First-principles data

Calculations on SrPdCu2 (R-3m) with r2SCAN yield a formation enthalpy of -0.25 eV atom⁻¹.
With vdW-DF-cx, we obtain for Hf3AuCu2 (P4/mmm) (remark: doubtful: it includes the strain energy of another functional's geometry) a formation enthalpy of -0.21 eV atom⁻¹.
With LDA, we obtain for Rb2HfBr6 (I4/m) a formation enthalpy of -2.06 eV atom⁻¹.
Calculations on NbPt2SSe5 (P3m1) with rVV10 yield a formation enthalpy of -0.49 eV atom⁻¹.
With LDA, we obtain for K3NaC4N4 (Fmm2) (remark: doubtful: it includes the strain energy of another functional's geometry) a formation enthalpy of -0.21 eV atom⁻¹.
With SCAN+rVV10, we obtain for Pb5ZnSe2Te4 (P3m1) a formation enthalpy of -0.26 eV atom⁻¹.
Calculations on Ga2C (P-3m1) with LDA yield a formation enthalpy of 0.56 eV atom⁻¹.
Calculations on Pb2Cd2S3Te (Cm) with HSE06 yield a formation enthalpy of -0.53 eV atom⁻¹.